When a free-standing HfO$_{2}$ slab (parent phase: polar orthorhombic Pca21, orientation: (100), cation layers: 6) (polar axis: c, adsorbate: O as peroxide, atoms added per face per cell: 1, cell area: 25 Å²) is calculated with r2SCAN+rVV10 (remark: not checked against measurements), the surface stress along the cell's 5.01 Å edge (positive if tensile) is 1.20 N/m, the surface stress perpendicular to the cell's 5.01 Å edge (positive if tensile) is 1.13 N/m and the magnitude of the shear surface stress along the cell's 5.01 Å edge is 5.46 N/m.